| compound | symmetry | method | linear pressure coefficient of Eg [meV/GPa] | calculated band gap volume deformation potential [eV] | calculated hydrostatic deformation potential of the lowest direct gap (dE/d ln V) [eV] | modulus of hydrostatic compression [GPa] |
|---|---|---|---|---|---|---|
| Y6TeO12 | R-3 | r2SCAN meta-GGA | 19.3 | -2.97 | -3.29 | 154 |